Computed values

Formula & System & Functional & Remark & Result \\
\hline
GeH4 adsorbed on chlorinated rutile TiO2(110), with 2.6 terminal Cl and 2.6 bridging Cl per nm² & coverage 0.87 per nm², intact & r2SCAN+rVV10 & at best metastable, as a reacted form is lower in r2SCAN+rVV10 & deformation energy of the surface 0.04 eV; deformation energy of the adsorbate 0.02 eV; interaction energy of the deformed adsorbate and surface -0.63 eV; nonlocal dispersion term of the adsorption energy -0.27 eV; zero-point energy change on adsorption 0.05 eV; highest harmonic wavenumber of the adsorbate 2212 cm-1 \\
N$_{2}$H$_{4}$/β-Si$_{3}$N$_{4}$(0001) adsorption system, bare surface & molecular adsorption, coverage 0.67 nm⁻² & r2SCAN+rVV10 & the surface is metastable, as it has a lower form & deformation energy of the surface 0.33 eV; deformation energy of the adsorbate 0.21 eV; interaction energy of the deformed adsorbate and surface -3.60 eV; nonlocal dispersion term of the adsorption energy -0.20 eV; zero-point energy change on adsorption 0.10 eV; highest harmonic wavenumber of the adsorbate 3498 cm-1 \\
O2 adsorbed on GaN(0001), with three F for every four top Ga atoms & coverage 0.95 per nm², intact & r2SCAN+rVV10 & the slab has an unscreened polarization field & deformation energy of the surface 0.08 eV; deformation energy of the adsorbate 0.00 eV; interaction energy of the deformed adsorbate and surface -0.31 eV; nonlocal dispersion term of the adsorption energy -0.17 eV; zero-point energy change on adsorption 0.03 eV; highest harmonic wavenumber of the adsorbate 1606 cm-1 \\
GaMe3 adsorbed on hydroxylated α-Al2O3(1-102), with 4.1 terminal OH and 4.1 bridging OH per nm² & coverage 0.82 per nm², intact & r2SCAN+rVV10 & - & deformation energy of the surface 0.66 eV; deformation energy of the adsorbate 0.44 eV; interaction energy of the deformed adsorbate and surface -2.42 eV; nonlocal dispersion term of the adsorption energy -0.40 eV \\